Computed values

W2CoRh (No. 139)
functional: r2SCAN
density of states at the Fermi level: 0.51 per eV per atom

Ba2NiIrSi2 (No. 115)
functional: r2SCAN+rVV10
density of states at the Fermi level: 0.44 per eV per atom

EuRuB (No. 129)
functional: r2SCAN+rVV10
density of states at the Fermi level: 0.65 per eV per atom

ScGaGe (No. 63)
functional: r2SCAN
density of states at the Fermi level: 0.51 per eV per atom

LuNi5 (No. 191)
functional: r2SCAN
density of states at the Fermi level: 0.72 per eV per atom

V5Fe3 (No. 123)
functional: r2SCAN
density of states at the Fermi level: 0.74 per eV per atom

NbFe4Ni (F-43m)
functional: r2SCAN
density of states at the Fermi level: 0.52 per eV per atom

Ca2Ag3Ga2 (No. 12)
functional: r2SCAN
density of states at the Fermi level: 0.41 per eV per atom

InGaRhS4 (No. 74)
functional: r2SCAN
density of states at the Fermi level: 0.27 per eV per atom

V6InGe (No. 200)
functional: r2SCAN
density of states at the Fermi level: 0.88 per eV per atom

MgCu8Zn2 (Immm)
functional: r2SCAN
density of states at the Fermi level: 0.28 per eV per atom

Y2GeSe (R-3m)
functional: r2SCAN+rVV10
density of states at the Fermi level: 0.13 per eV per atom

BaAu2SnSi (No. 129)
functional: r2SCAN
density of states at the Fermi level: 0.39 per eV per atom

Nb3MoSe8 (No. 6)
functional: r2SCAN+rVV10
density of states at the Fermi level: 0.14 per eV per atom

ScFeCoB2 (I-4m2)
functional: r2SCAN
density of states at the Fermi level: 0.38 per eV per atom

ScHf3Zr4N8 (No. 166)
functional: r2SCAN
density of states at the Fermi level: 0.31 per eV per atom

Sc2Ir3Si (No. 166)
functional: r2SCAN
density of states at the Fermi level: 0.55 per eV per atom

LaCo2Ga2 (I4/mmm)
functional: r2SCAN
density of states at the Fermi level: 0.58 per eV per atom

MoSn2 (No. 180)
functional: r2SCAN
density of states at the Fermi level: 0.40 per eV per atom

Sr3LaMn4O12 (No. 111)
functional: r2SCAN+U
density of states at the Fermi level: 0.10 per eV per atom

Ti3CoTe (P21/m)
functional: r2SCAN
density of states at the Fermi level: 0.61 per eV per atom

La2C2Cl (C2/c)
functional: r2SCAN
density of states at the Fermi level: 0.25 per eV per atom

Rb2Cr3As3 (No. 38)
functional: r2SCAN
density of states at the Fermi level: 0.22 per eV per atom

Ag5Zn5Ga2 (No. 12)
functional: r2SCAN
density of states at the Fermi level: 0.24 per eV per atom